DFT results

The (100) face of PdNiSi$_2$ (space group Pmn2$_1$) (10.2 Å thin film) was studied in PBE+rVV10L, where its density of states within about 0.2 eV of the Fermi level equals 0.382 states/eV per atom. Ta$_2$S$_5$ (space group C2/m) was studied in PBE+D3(BJ) (remark: doubtful), where its density of states within about 0.2 eV of the Fermi level equals 0.152 states/eV per atom. Within GGA-PBEsol, the (100) surface of GeSi2C2Sn (space group Imm2) (9.3 Å film) is found to have a density of states within about 0.2 eV of the Fermi level of 0.238 states/eV per atom. Within optB88-vdW, the (100) surface of RuB2 (space group Pmmn) (7.1 Å film) is found to have a density of states within about 0.2 eV of the Fermi level of 0.313 states/eV per atom. Within GGA-PBEsol, the (111) surface of MoIr3 (space group Pm-3m) (11.1 Å film) is found to have a density of states within about 0.2 eV of the Fermi level of 0.686 states/eV per atom. A (001) film of MgCuAl2 (about 7 Å thick) was studied in GGA-PBEsol, where its density of states within about 0.2 eV of the Fermi level equals 0.473 states/eV per atom. The (010) face of Pd$_2$Pt$_4$Ge$_3$ (space group Amm2) (11.5 Å thin film) was studied in GGA-PBE (remark: doubtful: the k-mesh, or the interpolation on it, may be too coarse), where its density of states within about 0.2 eV of the Fermi level equals 0.335 states/eV per atom. Within LDA, CoAl$_4$ (space group I4/m) is found to have a density of states within about 0.2 eV of the Fermi level of 0.484 states/eV per atom.